compound	symmetry	functional	remark	result
TiNiIrGa	I-4m2	r²SCAN	-	intensity reflection coefficient at 450 nm 52 %; intensity reflection coefficient at 550 nm 55 %; intensity reflection coefficient at 633 nm 54 %; intensity reflection coefficient at 650 nm 55 %
CaW(PO$_4$)$_2$	C2/m	r2SCAN+U shifted to the HSE06 gap	-	refractive index along the b axis at 589 nm 1.81; index of refraction at 589 nm for light polarized 16° from the c-axis 1.84; n(589 nm) at 18° from the a axis 1.90
MnZrSe$_4$	C2/m	r2SCAN+rVV10	-	magnitude of e²qQ/h at the Zr site 10.4 MHz; highest NQR transition frequency for Zr 3.09 MHz
C$_9$H$_9$Br$_2$CuN$_2$	C2/m	r2SCAN+rVV10	-	ratio of bulk to shear moduli (K/G) 2.43; longitudinal sound velocity v$_L$ 3.22 km s⁻¹; speed of sound (transverse waves) 1.66 km s⁻¹; average sound velocity 1.86 km s⁻¹; θ$_D$ 248 K; minimum lattice thermal conductivity 0.73 W m-1 K-1
Nd$_6$RuBr$_{10}$	P$\bar{1}$	r2SCAN+rVV10	4f levels left out	energy above hull (E$_{hull}$) 0.0 meV per atom; crystallographic density D$_x$ 5.16 g/cm3; μ$_{net}$ without 4f moments 0.00 μB per formula unit
Ba$_2$Ca$_2$Bi$_2$O	I4/mmm	r2SCAN+rVV10	-	modulus of rigidity (G) 27.7 GPa; Young's modulus 68.1 GPa; lateral contraction ratio ν 0.23; crystallographic density D$_x$ 6.04 g/cm3; B 42.0 GPa; universal elastic anisotropy index 0.77
Sc$_2$CoNiGa$_4$	Amm2	r²SCAN	-	magnitude of e²qQ/h at the Ni site 9.35 MHz; highest NQR transition frequency for Ni 4.81 MHz
C$_{12}$H$_{21}$CuN$_2$Si	P$\bar{1}$	r2SCAN+rVV10	-	N 2p PDOS per atom integrated over occupied states 3.9; occupied N 2p band center relative to the valence band maximum -4.69 eV; H 1s PDOS per atom integrated over occupied states 0.6; occupied H 1s band center relative to the valence band maximum -5.70 eV; Cu 3d PDOS per atom integrated over occupied states 9.7; occupied Cu 3d band center relative to the valence band maximum -1.34 eV
IrV$_2$Se$_6$	P$\bar{1}$	r2SCAN+rVV10	-	average QTAIM charge of Ir 0.14 e; average QTAIM charge of V 1.39 e; average QTAIM charge of Se -0.49 e
Mn$_2$TiSe$_4$	Cm	r²SCAN	-	net spin moment 0.00 μB per atom
IrTe$_5$	C2/m	r2SCAN+rVV10	-	ε$_1$ at 633 nm -8.2; imaginary part of the dielectric function at 633 nm 20
BaGaIrO6	P312	r²SCAN	-	ratio of bulk to shear moduli (K/G) 2.73; longitudinal sound velocity v$_L$ 4.49 km s⁻¹; speed of sound (transverse waves) 2.23 km s⁻¹; average sound velocity 2.50 km s⁻¹; θ$_D$ 303 K; minimum lattice thermal conductivity 0.83 W m-1 K-1
Te$_2$O$_3$F$_3$	R$\bar{3}$	r2SCAN+rVV10	-	energy above hull (E$_{hull}$) 75 meV per atom; cohesive energy 3.61 eV atom⁻¹; crystallographic density D$_x$ 5.01 g/cm3; ΔE$_f$ with SOC -1.562 eV atom⁻¹
SrMnCuGe$_2$	I$\bar{4}$m2	r²SCAN	-	bulk modulus K 72 GPa
Gd2VO4(PO4)	I-4m2	r²SCAN	-	Gd 5d PDOS per atom integrated over occupied states 1.1; occupied Gd 5d band center relative to the valence band maximum -2.94 eV; Gd 4f PDOS per atom integrated over occupied states 7.1; occupied Gd 4f band center relative to the valence band maximum -2.11 eV; V 3d PDOS per atom integrated over occupied states 2.9; occupied V 3d band center relative to the valence band maximum -3.37 eV
NbNi$_2$Ru	P4/mmm	r²SCAN	-	L* (CIELAB colour) 85; a* (CIELAB colour) 2; yellowness (b*) 3; C* value in CIELAB color space 3